First-principles data

Compound; Symmetry; Functional; Remark; Magnetic moment [μB/atom]
Ti4Hg4C3; P-3m1, trigonal; r²SCAN; -; 0.00
rock-salt TiN; -; PBEsol; -; 0.00
SbB3O6; C2, monoclinic; HSEsol; -; 0.00
lithiated spinel LiTiO2; -; r²SCAN; -; 0.00
Ag18AuHg3In6; P6_3/m, hexagonal; r²SCAN; -; 0.00
ScPt2In2; Pmmn, orthorhombic; r²SCAN; -; 0.00
Pd16BBi7; P1, triclinic; r²SCAN; -; 0.00
HgBe7Te8; C2, monoclinic; r²SCAN; -; 0.00
Cs3TaO3(O2); Pnma, orthorhombic; r2SCAN+rVV10; -; 0.00
Ni7Zn4Te2; P4mm, tetragonal; r²SCAN; the magnetic order is undecided; 0.00
Ca6MgCu22; Fm-3m, cubic; r²SCAN; -; 0.00
Ba5Mg19Ge12; P-62m, hexagonal; r²SCAN; -; 0.00